{"compound": "double-layer WSSe with AbA BcB stacking order and S-terminated outer surfaces (planes S, W, Se, Se, W, S)", "system": "+4% equibiaxial strain, bottom-up stacking notation, uppercase anions", "method": "optB86b-vdW", "remark": "not checked against measurements", "ΔV (top vacuum − bottom vacuum) [mV]": -53.1, "rigid-layer shear (C) mode frequency [1/cm]": 16.0, "ω_LBM (rigid layers) [1/cm]": 26.9, "VB1–VB2 splitting at K [meV]": 64, "interlayer electrostatic potential difference (top minus bottom, averaged over each layer's atoms) [mV]": -52.0}
{"compound": "non-crystalline CaMgSi2O6", "system": "reaction Ca-O + H2 → Ca-H + H-O of one molecule with one Ca-O bond, at one 2.33 Å bond picked as typical, with the attacked Ca bonded to 8 O, and the leaving O to 1 Si, 1 Mg and 2 Ca at angles of 84°, 91° and 140° to the bond, with the molecule beside it, before it reacts", "method": "r²SCAN+rVV10", "remark": "a learned potential made the glass", "distance between the attacked Ca and the leaving O [angstrom]": 2.35, "Ca(attacked)–H(attacking, from the molecule) distance [angstrom]": 4.05, "d(H_attacking–H_transferred) [angstrom]": 0.75, "leaving O–transferred H separation [angstrom]": 2.41}
{"compound": "dissociation of adsorbed SiBr3N(CH3)2 into adsorbed SiBr2N(CH3)2 and Br on Si/Ti-terminated C54 TiSi2(131) (a < b < c setting)", "method": "optB88-vdW//rev-vdW-DF2", "remark": "the same calculation in rev-vdW-DF2 missed its lab check; no saddle was found on the path", "E_max(proposed path) − E(adsorbed reactant) [eV]": 0.07, "highest energy on the proposed pathway, relative to the vapour-phase reactant [eV]": -1.42}
{"compound": "rocksalt CaO with 1 Ca replaced by Zn in a supercell of 16 formula units", "system": "stress-free, space group Im-3m, pseudocubic axes a ≤ b ≤ c", "method": "PBEsol", "remark": "not checked against measurements; functionals give different space groups; includes local shifts around the defects", "ionic polarization P_ion (nominal charges) [μC/cm2]": 0.0}
{"compound": "ScN model cluster Sc(OH)2(H2O)-NHSc(OH)2(H2O) at the second transition state of its scandium–nitrogen bond scission by H3PO4 in aqueous medium", "system": "3 further explicit waters, etchant at 1 mol/L, a path on which the metal first binds the new group; at this point: Sc-N breaks and H transfer", "method": "B3LYP-D4/C-PCM", "Sc–N distance to the leaving group [angstrom]": 2.872, "imaginary-mode frequency ν_i (magnitude) [1/cm]": 242}
{"compound": "splitting of surface-bound SiH4 into surface-bound SiH3 and H on the Co/Si-terminated (100) face of CoSi already carrying 3.4 CO adsorbates per square nanometer", "system": "lateral cell area: 1.17 nm²", "method": "RPBE//rev-vdW-DF2", "reverse activation barrier from the separately adsorbed products [eV]": 0.42, "transition-state energy relative to the gas-phase reactant [eV]": -0.38}
{"compound": "the gas-phase reaction LaCp2Me → LaCp2 + Me", "method": "PBE0-D3(BJ)", "remark": "not checked against measurements", "entropy change of the reaction at 298 K and 1 bar [J/(mol K)]": 147}
{"compound": "Al(CH3)3 adsorbed on Al-terminated γ-TiAl(110) precovered with 8.8 CH3 per nm²", "system": "lateral cell area: 1.37 nm²", "method": "r²SCAN+rVV10//rev-vdW-DF2", "remark": "the same calculation in rev-vdW-DF2 missed its lab check on clean surfaces; the surface itself rearranges; an adsorbed state may be short-lived; it may split as it lands; the layer has a lower arrangement that the search missed; the search may have missed a lower arrangement of the layer; may include a further rebuilding of the surface; the layer is metastable; the slab's lower magnetic state isn't used", "adsorption energy E_ads (negative = bound) [eV]": -0.53}
{"compound": "the aqueous cleavage of the Si-O bond of Si(NH2)3-OSiH3 (a cluster model of silicon oxynitride) by HF with H3PO4", "system": "3 further explicit waters, etchant at 1 mol/L, its parts already together, associative path", "method": "PBE0-D3(BJ)/SMD//B3LYP-D4", "remark": "this method missed its lab check", "reactant-complex free energy at 25 °C, referenced to the free reactants [kJ mol⁻¹]": -17.2, "Gibbs free energy difference ΔG at 25 °C of transition state 1 (Si-F formation accompanied by H transfer) with respect to the sum of the isolated reactants [kJ mol⁻¹]": -6.2, "free-energy difference at 25 °C (first intermediate, an adduct, minus separated reactants) [kJ mol⁻¹]": -64.0, "ΔG‡(TS2, H transfer) measured from the separated reactants at 25 °C [kJ mol⁻¹]": -64.8, "free energy of intermediate 2 (an adduct) with respect to the isolated reactants at 25 °C [kJ mol⁻¹]": -83.7, "relative Gibbs energy of intermediate 3 (adduct, 25 °C, separated reactants = 0) [kJ mol⁻¹]": -61.1}
{"compound": "amorphous indium zinc oxide with an atomic In:Zn ratio of 1:1", "system": "O atom (neighbours Zn at 1.85 Å (which has 3 O), Zn at 2.01 Å (4 O), Zn at 2.07 Å (4 O), In at 2.09 Å (5 O); 3.67 Å from the defect) at an O vacancy (charge +2; the missing O was bonded to 1 In and 2 Zn; nearest metals Zn at 2.0 Å, In at 2.1 Å, Zn at 2.4 Å, Zn at 3.4 Å and Zn at 3.4 Å), spectrum broadened by 1 eV, photon energies calibrated using the experimental ZnO peak", "method": "LAK with a full core hole on r²SCAN geometries", "remark": "such values missed their lab check; a learned potential made the glass; includes a lasting rearrangement of the glass", "O K-edge XANES onset energy at σ = 0.25 Mb [eV]": 531.57, "intensity-weighted mean energy of the O K-edge absorption (528–548 eV) [eV]": 538.67, "energy position of peak 1 of 4 in the O K-edge X-ray absorption near-edge structure [eV]": 532.7, "O K-edge XAS peak position (peak 2 of 4) [eV]": 534.0, "O K-edge XAS peak energy E_peak (3rd of 4) [eV]": 536.4, "oxygen K-edge absorption peak energy (4th of 4 peaks) [eV]": 545.6}
{"compound": "clean (110) surface of copper", "system": "one impact of a neutral 25 eV Ar atom, normal impact, in-plane distance from the aim point 1.25 Å for outermost-layer Cu and 1.01 Å for Cu at depth 1.1 Å, sample at 0 K, depths referenced to the topmost host atom, negative outward", "method": "r²SCAN molecular dynamics", "remark": "one trajectory, not a mean", "ΔE_pot at 1.2 fs [eV]": -0.03, "ΔE_pot at 7.1 fs [eV]": -0.03, "ΔE_pot at 13 fs [eV]": 0.09, "ΔE_pot at 19 fs [eV]": 0.80, "ΔE_pot at 25.1 fs [eV]": 4.39, "ΔE_pot at 32.3 fs [eV]": 9.10}
{"compound": "amorphous multicomponent oxide with In, Ga and Zn cations in a mole ratio of 3:1:1", "system": "O atom (bonded to 4 In; 2.91 Å from the defect) at an O vacancy with one H 3.9 Å away (charge +1; as H on metal; the missing O was bonded to 1 In and 3 Zn; the metals nearest to the vacant site are Zn at 2.0 Å, Zn at 2.1 Å, Zn at 2.4 Å, In at 2.5 Å and In at 3.0 Å)", "method": "HSE06 on r²SCAN geometries", "remark": "such values missed their lab check; a learned potential made the glass", "NQCC C_Q for ¹⁷O [MHz]": 3.52}
{"compound": "bare monoclinic ZrO2(001)", "system": "ordered monolayer of the phosphonic acid C8H19O3P (R-PO(OH)2 → RPO3H* + H*, R = octyl, H* on a surface anion), 3.73 molecules per nm², 1 per cell", "method": "BEEF-vdW on rev-vdW-DF2 geometries", "remark": "not checked against measurements; the surface may rebuild to a lower form", "energy change per molecule on reaction of the gas with the uncoated surface (negative if energy is released) [eV]": -2.83}
{"compound": "Al2SbAs", "space_group": "P-4m2, no. 115", "system": "substitutional Cd on the Al site (Cd_Al), ordered phase of the alloy", "method": "r²SCAN+rVV10", "QTAIM charge of the Cd atom with the defect in the -1 charge state [e]": 0.42}
{"compound": "low-density a-InGaZnO4 (ρ = 5.24 g/cm³)", "system": "O atom (neighbours Ga at 1.83 Å (which has 4 O), Ga at 1.85 Å (4 O), Zn at 1.94 Å (4 O)), melt-quench model no. 6, without defects, 1 eV smearing, energy calibration from the experimental ZnO peak position", "method": "LAK with a full core hole on r²SCAN geometries", "remark": "such values missed their lab check; a learned potential made the glass", "O K-edge XANES onset energy at σ = 0.25 Mb [eV]": 532.64, "intensity-weighted mean energy of the O K-edge absorption (528–548 eV) [eV]": 538.62, "energy of the sole O K-edge XANES peak [eV]": 536.5}
{"compound": "ZrSi2", "space_group": "Cmcm, no. 63", "system": "substitutional Sn on the Si site (Sn_Si), most stable of the symmetry-inequivalent sites", "method": "r²SCAN", "QTAIM atomic charge q(Sn) [e]": -0.29, "Sn site moment, m(Sn) [μB]": 0, "V_rel [Å³]": 9.0, "shortest Sn-Si interatomic distance [angstrom]": 2.71, "shortest Sn-Zr interatomic distance [angstrom]": 2.90}
{"compound": "interstitial H near the interface of SiO2 on Si0.75Ge0.25(110) strained to Si", "system": "9.5 Å into the Si0.75Ge0.25 from interface 2, bonded to 2 Si at charge +1, bonded to 1 Si at charge -1", "method": "HSE06", "remark": "one site in one model; this method missed its lab check", "E(+1/-1) − E_V, with E_V of Si0.75Ge0.25 [eV]": 0.48, "(+1/-1) charge transition level below the CBM of Si0.75Ge0.25 [eV]": 0.42, "E_t − E_v (+1/-1), a-SiO2 [eV]": 4.32, "depth of the (+1/-1) defect level below the conduction band edge of amorphous SiO2 [eV]": 3.15}
{"compound": "wurtzite GaN", "space_group": "P63mc", "system": "Mn on Ga's site next to a vacancy of Ga, charge -3, spin 2, about Cs symmetry, nucleus: N with 1 Mn at 1.83 Å and 2 Ga at 1.87 Å, 1.83 Å from the atom with the most spin", "method": "r²SCAN on HSE06 geometries", "remark": "may be spin-contaminated; in a test radical the isotropic part was over 25% off the all-electron value", "isotropic hyperfine parameter A_iso of ¹⁴N [MHz]": -0.49, "¹⁴N anisotropic hyperfine constant b (A∥ = a + 2b) [MHz]": -3.71}
{"compound": "wurtzite AlN", "space_group": "P63mc", "system": "interstitial Ti, charge +2, 2 unpaired electrons, no free-carrier scattering, 1e20 defects/cm³, averaged over directions", "method": "PBEsol (partly with r²SCAN force constants) + T-matrix and Boltzmann transport", "remark": "the same calculation in r2SCAN missed its lab check on dopants that give free carriers; the defect's scattering is probably a little low; leaves out scattering by the defect's spin or reorientation", "κ_L (300 K, massless defect, IFC perturbation only) [W/m·K]": 156}
{"compound": "amorphous In-Ga-Zn oxide (In:Ga:Zn = 2:1:3)", "system": "10 non-hydroxyl O atoms (those within 4 Å of the defect) at interstitial H (charge +1; as a hydroxyl; nearest metals Ga at 2.4 Å, Zn at 2.6 Å, Zn at 2.7 Å, In at 2.7 Å and Ga at 3.0 Å)", "method": "r²SCAN", "remark": "not checked against measurements; a learned potential made the glass; without the cell's charged background, about 0.2 eV higher per unit of positive charge", "mean initial-state O 1s core-level shift (CLS) in binding energy vs. the same atoms without the defect [eV]": 0.10}
{"compound": "SiH3CH3 adsorbate on a tetragonal MoSi2(112) slab with Si termination and a pre-existing Mo adlayer of 19.4 atoms nm⁻²", "system": "lateral cell area: 1.24 nm²", "method": "rev-vdW-DF2", "remark": "this method missed its lab check on clean surfaces; an adsorbed state may be short-lived; it may split as it lands", "adsorption energy E_ads (negative = bound) [eV]": -2.14}
{"compound": "Sn_6 cluster on Mo(110) with a 1/2 ML (2×1) O overlayer in threefold hollows", "method": "r²SCAN+rVV10", "remark": "this method missed its lab check; reactions weren't searched for, so a lower one may exist", "energy of the surface-bond-breaking configuration relative to the lowest-energy intact configuration [eV]": -1.86}
{"compound": "monoclinic HfO2", "space_group": "P21/c", "system": "Be on Hf's site, charge -1, spin 1/2, about C1 symmetry, nucleus: O with 3 Hf at 2.09 to 2.18 Å and 1 O at 2.19 Å, 2.19 Å from the atom with the most spin", "method": "HSE06", "remark": "this charge is never the stable one", "¹⁷O A_iso [MHz]": -56.3, "anisotropic ¹⁷O hyperfine coupling constant b (A∥ = a + 2b) [MHz]": -50.0, "¹⁷O nuclear quadrupole coupling e²Qq/h [MHz]": -5.52, "EFG asymmetry parameter η": 0.44, "∫(ρ↑ − ρ↓) dV over the atom's Voronoi cell [electrons]": 0.307, "s-orbital spin population in the atom's PAW sphere [electrons]": 0.009}
{"compound": "Ir(Me-amd)(CO) + CH3CH2I → Ir(Me-amd)(C2H5)I(CO) oxidative addition in the gas phase", "system": "Me-amd: N,N'-dimethylacetamidinate", "method": "ωB97X-D3(BJ)", "Ir Hirshfeld charge (first reactant) [e]": 0.06, "d(C–I) of the reacting bond in the second reactant [angstrom]": 2.13, "Mayer bond index for the C-I bond that reacts in the second reactant": 1.03, "reaction-site C charge in the second reactant from Hirshfeld population analysis [e]": -0.08}
{"compound": "HfZrO4", "space_group": "P21, no. 4", "system": "substitutional Rh on the Hf site (Rh_Hf), ordered phase of the alloy", "method": "DD-RSH-CAM", "remark": "less sure for a partly filled d or f shell; an unsure finite-size correction", "(-3/-5) level relative to the valence band maximum [eV]": 5.56, "(-3/-5) level's depth below the conduction band minimum [eV]": 1.16}
{"compound": "dissociation of adsorbed Si3H8 into adsorbed SiH3SiHSiH3 and H on the F-covered, Si-terminated Mo3Si(110) surface (14.8 F nm⁻²)", "system": "lateral cell area: 1.35 nm²", "method": "RPBE//rev-vdW-DF2", "remark": "the surface itself rearranges; counts from the reactant's rearranged layer; may include a further rebuilding of the surface", "transition-state energy relative to the gas-phase reactant [eV]": 2.51}
{"compound": "bare wurtzite-type ZnO(10-10)", "system": "band of the Zn-O stretch of O bonded to Mo and Zn (mixed with the Zn-O stretch of O bonded to Mo and three Zn; one mode per cell) at the reacting site after the step MoO2Cl2 → MoO2Cl* + Cl*, A_cell = 1.3 nm²", "method": "r²SCAN+rVV10", "remark": "not checked against measurements; the product may have lower forms", "IR intensity per cell with the field normal to the surface [km/mol]": 21}
{"compound": "gas-phase dissociative ionization e⁻ + Sc(NMe2)2(OH) → Sc(NMe2)(OH) + NMe2⁺ (rearranged) + 2 e⁻", "method": "PBE0-D3(BJ)//ωB97X-D3(BJ)", "remark": "not checked against measurements", "reaction threshold energy from thermochemistry at 0 K [eV]": 9.46}
{"compound": "V_Si near the interface in SiO2/4H-SiC model 3, with SiO2 on both polar faces", "system": "interface 1: SiO2 on the (0001) Si-polar face of 4H-SiC, site 5.8 Å into the 4H-SiC, 4 C neighbours", "method": "HSE06", "remark": "one site in one model; the defect moves or rebonds away from this site", "total spin magnetisation in charge state +2 [μB]": 0.00, "shortest C–C internuclear distance across the vacancy with defect charge q = +2 [angstrom]": 1.50}
{"compound": "amorphous multicomponent oxide with In, Ga and Zn cations in a mole ratio of 1:1:4", "system": "O atom (neighbours Zn at 1.92 Å (which has 4 O), Zn at 1.97 Å (4 O), Zn at 2.03 Å (3 O), Zn at 2.04 Å (4 O); 3.44 Å from the defect) at an O vacancy (charge 0; the missing O was bonded to 4 Zn; nearest metals Zn at 1.6 Å, Zn at 1.9 Å, Zn at 1.9 Å, Zn at 3.0 Å and In at 3.6 Å)", "method": "LAK with a full core hole on r²SCAN geometries", "remark": "such values missed their lab check; a learned potential made the glass", "O K-edge XANES onset shift (same atom, with defect minus without) [eV]": -0.22, "O K-edge absorption centroid shift relative to the same atom without the defect [eV]": -0.32}
{"compound": "gaseous SbH2(NiPr2)", "system": "name: (diisopropylamido)dihydridoantimony", "method": "ωB97M-V//ωB97X-D3(BJ)", "remark": "the ion is at best metastable", "antimony 5p content of the orbital containing the added electron in the relaxed negative ion [%]": 58, "nitrogen 2p content of the orbital containing the added electron in the relaxed negative ion [%]": 18, "hydrogen 1s content of the orbital containing the added electron in the relaxed negative ion [%]": 12, "rms radius of the anion orbital holding the extra electron after geometry relaxation [angstrom]": 2.2}
{"compound": "amorphous SiO2 surface with OSiMe3 and OH coverages of 2.1 and 2.1 nm⁻², respectively", "system": "etch step (*O)3Si(OSi(CH3)3) + HF(g) + H2O(g) → (*O)2SiF(OSi(CH3)3) + *OH + H2O(g) (HF breaking the Si-O back bond, with H2O as the proton's relay), Si center with Si-O distances of 1.59, 1.61, 1.65 and 1.65 Å before reaction, 1.61 Å bond cleaved, 1.45 nm² simulation cell", "method": "HSE06-D3(BJ)//r²SCAN+rVV10 with a ωB97M-V cluster correction", "remark": "not checked against measurements; one patch of a glass that a learned potential made; one site of one small amorphous model", "pre-reaction coadsorption energy of the two molecules (negative values indicate binding) [eV]": -1.04, "E(separated products) − E(separated reactants) [eV]": -0.10, "energy of the adsorbed products relative to the separated reactants [eV]": -0.53}